HLE17 gives a mercury dopant on a gallium site (Hg_Ga) in tetragonal Hf₂GaAs₃ [P4̄m2] (1 out of 8) a DOS within ~0.4 eV of E_F of 0.385 states/eV per atom. hybrid DFT (HSE06) predicts that hexagonal Zr₂Cr₃Si [P6₃/mmc] has a DOS within ~0.4 eV of E_F of 0.679 states/eV per atom. rMS-RPBEl gives tetragonal PdTeI [P4₂/mmc] (remark: doubtful) a DOS within ~0.4 eV of E_F of 0.361 states/eV per atom. r2SCAN+rVV10 gives tetragonal Mg₃Pd₁₂Al [P4/mmm] a DOS within ~0.4 eV of E_F of 0.784 states/eV per atom. hybrid DFT (HSE06) predicts that a neutral Fe-on-Pt antisite in Fe3PtNi4 [R-3m] (32-atom cell) (remark: doubtful: the cells may be in different spin or electronic states, so their differences needn't come from the stated change) has a DOS within ~0.4 eV of E_F of 0.278 states/eV per atom, an electron spin polarization in an energy window around E_F of -32.64 %, a total magnetic moment per cell of 55.16 μB and a largest atomic spin magnetic moment of 3.326 μB. BEEF-vdW predicts that a germanium dopant on a silicon site (Ge_Si) (site 3 of 7) in trigonal MoSi₇C₈ [P3m1] (with 14.3% germanium) has a DOS within ~0.4 eV of E_F of 0.127 states/eV per atom. DFT-PBEsol gives the neutral palladium vacancy (V_Pd) (site 1 of 3) in tetragonal Ca₂Pd₃AuSi₄ [P4̄m2] (40-site supercell) a DOS within ~0.4 eV of E_F of 0.466 states/eV per atom. DFT-PBEsol gives an iron dopant on a nickel site (Fe_Ni) in hexagonal CoNiAl₆ [P6̄m2] (1 out of 4) a DOS within ~0.4 eV of E_F of 0.298 states/eV per atom. DFT-PBEsol predicts that a mercury dopant on a zinc site (Hg_Zn) in orthorhombic La₄Pt₃Zn [Pmm2] (1 out of 4) has a DOS within ~0.4 eV of E_F of 0.797 states/eV per atom. HSE12s gives a lead dopant on a silver site (Pb_Ag) in tetragonal YbAg₂Si₂ [I4/mmm] (1 out of 10) (remark: doubtful) a DOS within ~0.4 eV of E_F of 0.221 states/eV per atom. AM05 gives the neutral vanadium vacancy (Vac_V) in hexagonal Ca₂VIr₃ [P6₃/mmc] (36-site supercell) a DOS within ~0.4 eV of E_F of 0.743 states/eV per atom. r2SCAN+SOC gives a cadmium dopant on a silver site (Cd_Ag) (next to 4 Ag and 8 Al) in tetragonal Ag₃Al₅ [P4̄m2] (1 out of 12) a DOS within ~0.4 eV of E_F of 0.351 states/eV per atom. DFT-PBEsol predicts that rhombohedral Ag₄Al₃ [R3m] (remark: doubtful) has a DOS within ~0.4 eV of E_F of 0.263 states/eV per atom. DFT (r2SCAN) predicts that Ni substituting for Pd (site 1 of 2) in Pd4Al [P213] (3.12% Ni) has a DOS within ~0.4 eV of E_F of 0.646 states/eV per atom. DFT (r2SCAN) predicts that the neutral nickel vacancy (V_Ni) in rhombohedral Ba₂RhNi [R3m] (28-site supercell) has a DOS within ~0.4 eV of E_F of 0.838 states/eV per atom, an electron spin polarization in an energy window around E_F of -6.38 %, a total magnetic moment per cell of 5.001 μB and a largest atomic spin magnetic moment of 0.158 μB. DFT (r2SCAN) gives a nickel dopant on a palladium site (Ni_Pd) in orthorhombic Sr₂PdAuIn₄ [Amm2] (1 out of 4) a DOS within ~0.4 eV of E_F of 0.394 states/eV per atom.